| compound | case | theory | remark | result |
|---|---|---|---|---|
| gaseous Mg(iPr-amd) | name: (N,N'-diisopropylacetamidinato)magnesium | G0W0@ωB97X-D3(BJ)//ωB97X-D3(BJ) | not checked against measurements | negative of the energy of occupied level 1 relative to vacuum, counted from the highest, degenerate levels grouped 6.1 eV; negative of the energy of occupied level 2 relative to vacuum, counted from the highest, degenerate levels grouped 7.7 eV; negative of the energy of occupied level 3 relative to vacuum, counted from the highest, degenerate levels grouped 10.3 eV; negative of the energy of occupied level 4 relative to vacuum, counted from the highest, degenerate levels grouped 10.4 eV; negative of the energy of occupied level 5 relative to vacuum, counted from the highest, degenerate levels grouped 10.5 eV; negative of the energy of occupied level 6 relative to vacuum, counted from the highest, degenerate levels grouped 11.2 eV |
| gaseous MoCpF2 | name: (cyclopentadienyl)difluoromolybdenum | G0W0@ωB97X-D3(BJ)//ωB97X-D3(BJ) | not checked against measurements; a ground state's spin is unsure | negative of the energy of occupied level 1 relative to vacuum, counted from the highest, degenerate levels grouped 7.8 eV; negative of the energy of occupied level 2 relative to vacuum, counted from the highest, degenerate levels grouped 8.6 eV; negative of the energy of occupied level 3 relative to vacuum, counted from the highest, degenerate levels grouped 9.1 eV; negative of the energy of occupied level 4 relative to vacuum, counted from the highest, degenerate levels grouped 10.1 eV; negative of the energy of occupied level 5 relative to vacuum, counted from the highest, degenerate levels grouped 10.4 eV; negative of the energy of occupied level 6 relative to vacuum, counted from the highest, degenerate levels grouped 10.5 eV |
| gaseous SiCl(NCO) | name: chloro(isocyanato)silicon | G0W0@ωB97X-D3(BJ)//ωB97X-D3(BJ) | - | negative of the energy of occupied level 1 relative to vacuum, counted from the highest, degenerate levels grouped 10.0 eV; negative of the energy of occupied level 2 relative to vacuum, counted from the highest, degenerate levels grouped 11.9 eV; negative of the energy of occupied level 3 relative to vacuum, counted from the highest, degenerate levels grouped 11.9 eV; negative of the energy of occupied level 4 relative to vacuum, counted from the highest, degenerate levels grouped 12.8 eV; negative of the energy of occupied level 5 relative to vacuum, counted from the highest, degenerate levels grouped 13.0 eV; negative of the energy of occupied level 6 relative to vacuum, counted from the highest, degenerate levels grouped 15.0 eV |
| gaseous GaMe2(vinyl) | name: dimethyl(vinyl)gallium | G0W0@ωB97X-D3(BJ)//ωB97X-D3(BJ) | - | negative of the energy of occupied level 1 relative to vacuum, counted from the highest, degenerate levels grouped 9.9 eV |
| gaseous SiMeF2 | name: difluoro(methyl)silicon | G0W0@ωB97X-D3(BJ)//ωB97X-D3(BJ) | not checked against measurements | negative of the energy of occupied level 1 relative to vacuum, counted from the highest, degenerate levels grouped 9.2 eV; negative of the energy of occupied level 2 relative to vacuum, counted from the highest, degenerate levels grouped 13.1 eV; negative of the energy of occupied level 3 relative to vacuum, counted from the highest, degenerate levels grouped 13.7 eV; negative of the energy of occupied level 4 relative to vacuum, counted from the highest, degenerate levels grouped 14.9 eV; negative of the energy of occupied level 5 relative to vacuum, counted from the highest, degenerate levels grouped 15.0 eV; negative of the energy of occupied level 6 relative to vacuum, counted from the highest, degenerate levels grouped 15.5 eV |
| gaseous SnCl3 | name: tin trichloride | G0W0@ωB97X-D3(BJ)//ωB97X-D3(BJ) | not checked against measurements | negative of the energy of occupied level 1 relative to vacuum, counted from the highest, degenerate levels grouped 9.9 eV; negative of the energy of occupied level 2 relative to vacuum, counted from the highest, degenerate levels grouped 12.1 eV; negative of the energy of occupied level 3 relative to vacuum, counted from the highest, degenerate levels grouped 12.4 eV; negative of the energy of occupied level 4 relative to vacuum, counted from the highest, degenerate levels grouped 12.8 eV; negative of the energy of occupied level 5 relative to vacuum, counted from the highest, degenerate levels grouped 13.1 eV; negative of the energy of occupied level 6 relative to vacuum, counted from the highest, degenerate levels grouped 13.6 eV |
| gaseous MgH(OEt) | name: ethoxohydridomagnesium | G0W0@ωB97X-D3(BJ)//ωB97X-D3(BJ) | - | negative of the energy of occupied level 1 relative to vacuum, counted from the highest, degenerate levels grouped 9.8 eV |
| gaseous SnI4 | name: tin tetraiodide | G0W0@ωB97X-D3(BJ)//ωB97X-D3(BJ) | - | negative of the energy of occupied level 1 relative to vacuum, counted from the highest, degenerate levels grouped 9.9 eV |
| gaseous Zr(OMe)3(SMe) | name: (methanethiolato)trimethoxozirconium | G0W0@ωB97X-D3(BJ)//ωB97X-D3(BJ) | not checked against measurements | negative of the energy of occupied level 1 relative to vacuum, counted from the highest, degenerate levels grouped 8.6 eV; negative of the energy of occupied level 2 relative to vacuum, counted from the highest, degenerate levels grouped 9.4 eV; negative of the energy of occupied level 3 relative to vacuum, counted from the highest, degenerate levels grouped 10.2 eV; negative of the energy of occupied level 4 relative to vacuum, counted from the highest, degenerate levels grouped 10.6 eV; negative of the energy of occupied level 5 relative to vacuum, counted from the highest, degenerate levels grouped 10.9 eV; negative of the energy of occupied level 6 relative to vacuum, counted from the highest, degenerate levels grouped 11.3 eV |
| gaseous TeO(OH) | name: hydroxooxotellurium | G0W0@ωB97X-D3(BJ)//ωB97X-D3(BJ) | not checked against measurements | negative of the energy of occupied level 1 relative to vacuum, counted from the highest, degenerate levels grouped 8.7 eV; negative of the energy of occupied level 2 relative to vacuum, counted from the highest, degenerate levels grouped 10.8 eV; negative of the energy of occupied level 3 relative to vacuum, counted from the highest, degenerate levels grouped 10.8 eV; negative of the energy of occupied level 4 relative to vacuum, counted from the highest, degenerate levels grouped 11.1 eV; negative of the energy of occupied level 5 relative to vacuum, counted from the highest, degenerate levels grouped 12.2 eV; negative of the energy of occupied level 6 relative to vacuum, counted from the highest, degenerate levels grouped 12.2 eV |
| gaseous AuCl3 | name: gold trichloride | G0W0@ωB97X-D3(BJ)//ωB97X-D3(BJ) | not checked against measurements | negative of the energy of occupied level 1 relative to vacuum, counted from the highest, degenerate levels grouped 11.1 eV; negative of the energy of occupied level 2 relative to vacuum, counted from the highest, degenerate levels grouped 11.8 eV; negative of the energy of occupied level 3 relative to vacuum, counted from the highest, degenerate levels grouped 12.2 eV; negative of the energy of occupied level 4 relative to vacuum, counted from the highest, degenerate levels grouped 12.5 eV; negative of the energy of occupied level 5 relative to vacuum, counted from the highest, degenerate levels grouped 13.0 eV; negative of the energy of occupied level 6 relative to vacuum, counted from the highest, degenerate levels grouped 13.2 eV |
| gaseous Y(SH)2 | name: bis(sulfanyl)yttrium | G0W0@ωB97X-D3(BJ)//ωB97X-D3(BJ) | not checked against measurements | negative of the energy of occupied level 1 relative to vacuum, counted from the highest, degenerate levels grouped 6.5 eV; negative of the energy of occupied level 2 relative to vacuum, counted from the highest, degenerate levels grouped 9.6 eV; negative of the energy of occupied level 3 relative to vacuum, counted from the highest, degenerate levels grouped 9.8 eV; negative of the energy of occupied level 4 relative to vacuum, counted from the highest, degenerate levels grouped 9.9 eV; negative of the energy of occupied level 5 relative to vacuum, counted from the highest, degenerate levels grouped 10.7 eV; negative of the energy of occupied level 6 relative to vacuum, counted from the highest, degenerate levels grouped 13.6 eV |